Computed values

an isolated pair of neutral Mo and Ta atoms, lowest electronic state found, positive if the Ta end is positive
functional: scalar-relativistic r2SCAN
electric dipole moment at an internuclear distance of 0.8 Å: -0.79 D
electric dipole moment at an internuclear distance of 0.9 Å: -0.25 D
electric dipole moment at an internuclear distance of 1 Å: -0.09 D
electric dipole moment at an internuclear distance of 1.1 Å: -0.16 D
electric dipole moment at an internuclear distance of 1.2 Å: -0.46 D
electric dipole moment at an internuclear distance of 1.3 Å: -0.91 D

gaseous RuO3(OSiF(OSiH3)2)(OH)
functional: ωB97X-D3(BJ)
remark: a species has a lower, rearranged form
μ_tot: 1.21 D

gaseous Hf(nPr)(OMe)3
functional: PBE0-D3(BJ)
molecular dipole: 1.90 D
orbital energy of the HOMO: -6.61 eV
theoretical HOMO-LUMO energy gap: 6.27 eV
ZPE correction to the electronic energy: 567.1 kJ/mol
absolute entropy at 298 K (standard state): 575 J/(mol K)
harmonic vibrational frequency of the most intense IR band: 1224 cm-1

an isolated pair of neutral In and Au atoms, lowest electronic state found, positive if the Au end is positive
functional: scalar-relativistic r2SCAN
electric dipole moment at an internuclear distance of 0.9 Å: -0.17 D
electric dipole moment at an internuclear distance of 1 Å: 0.41 D
electric dipole moment at an internuclear distance of 1.1 Å: 0.18 D
electric dipole moment at an internuclear distance of 1.2 Å: 0.34 D
electric dipole moment at an internuclear distance of 1.3 Å: 0.11 D
electric dipole moment at an internuclear distance of 1.4 Å: -0.73 D

gaseous Rh(C5H6ClO2)3 (C5H6ClO2 has SMILES CC(=O)C(Cl)=C(C)[O-]), from the crystal with space group C2/c, 2 formula units per primitive cell, hypothetical packing copied from the Fe analogue
functional: rev-vdW-DF2
total dipole moment μ_tot: 0.00 D
⟨Rh–O⟩: 1.994 Å

gaseous PtH2(CH2CHCH2)2
functional: ωB97X-D3(BJ)
μ_tot: 2.31 D

gaseous Mo(iPr-amd)(C5Me5)(CO)2, from the crystal with space group Pnma, 4 formula units per primitive cell
functional: rev-vdW-DF2
total dipole moment μ_tot: 5.58 D
⟨Mo–C⟩: 2.248 Å
⟨Mo–N⟩: 2.187 Å

gaseous Sb(OiPr)3
functional: PBE0-D3(BJ)
molecular dipole: 1.36 D
orbital energy of the HOMO: -7.31 eV
theoretical HOMO-LUMO energy gap: 6.68 eV
ZPE correction to the electronic energy: 772.2 kJ/mol
absolute entropy at 298 K (standard state): 579 J/(mol K)
harmonic vibrational frequency of the most intense IR band: 994 cm-1

gaseous Ti(SiH3)4, name: tetrakis(silyl)titanium
functional: ωB97M-V without VV10//ωB97X-D3(BJ)
μ_tot: 0.01 D

two-atom system of uncharged Sr and Mo in free space, lowest-lying state found, taken as positive with the positive pole at Mo
functional: scalar-relativistic r2SCAN
electric dipole moment at an internuclear distance of 0.3 Å: -1.67 D
electric dipole moment at an internuclear distance of 0.4 Å: 3.32 D
electric dipole moment at an internuclear distance of 0.45 Å: -0.83 D
electric dipole moment at an internuclear distance of 0.5 Å: -0.79 D
electric dipole moment at an internuclear distance of 0.6 Å: -0.78 D
electric dipole moment at an internuclear distance of 0.7 Å: -0.99 D

two-atom system of uncharged H and W in free space, lowest-lying state found, taken as positive with the positive pole at W
functional: scalar-relativistic r2SCAN
electric dipole moment at an internuclear distance of 1.3 Å: 1.31 D
electric dipole moment at an internuclear distance of 1.4 Å: 1.43 D

gaseous ZrBr3
functional: PBE0-D3(BJ)
magnitude of the electric dipole moment, μ: 0.00 D
E(HOMO): -6.24 eV
theoretical HOMO–LUMO energy gap: 3.51 eV
zero-point correction: 6.1 kJ/mol
standard molar entropy S°_m(298 K): 370 J/(mol K)

two-atom system of uncharged Kr and I in free space, lowest-lying state found, taken as positive with the positive pole at I
functional: scalar-relativistic r2SCAN
electric dipole moment at an internuclear distance of 0.3 Å: -2.50 D
electric dipole moment at an internuclear distance of 0.35 Å: -1.35 D
electric dipole moment at an internuclear distance of 0.4 Å: -2.10 D
electric dipole moment at an internuclear distance of 0.45 Å: 0.37 D
electric dipole moment at an internuclear distance of 0.5 Å: -1.89 D
electric dipole moment at an internuclear distance of 0.6 Å: -1.60 D

gaseous MoO2Cl(OtBu), name: (tert-butoxo)chlorodioxomolybdenum
functional: ωB97M-V without VV10//ωB97X-D3(BJ)
μ_tot: 4.25 D

an isolated pair of neutral Cr and Nb atoms, lowest electronic state found, positive if the Nb end is positive
functional: scalar-relativistic r2SCAN
electric dipole moment at an internuclear distance of 1.2 Å: -0.19 D
electric dipole moment at an internuclear distance of 1.3 Å: 0.08 D
electric dipole moment at an internuclear distance of 1.4 Å: 0.28 D
electric dipole moment at an internuclear distance of 1.5 Å: 0.43 D
electric dipole moment at an internuclear distance of 1.6 Å: 0.69 D
electric dipole moment at an internuclear distance of 1.8 Å: 0.15 D

two-atom system of uncharged Al and Au in free space, lowest-lying state found, taken as positive with the positive pole at Au
functional: scalar-relativistic r2SCAN
electric dipole moment at an internuclear distance of 0.6 Å: 0.87 D
electric dipole moment at an internuclear distance of 0.7 Å: 1.80 D
electric dipole moment at an internuclear distance of 0.8 Å: 2.53 D
electric dipole moment at an internuclear distance of 0.9 Å: -0.91 D
electric dipole moment at an internuclear distance of 1 Å: 0.74 D
electric dipole moment at an internuclear distance of 1.1 Å: -0.12 D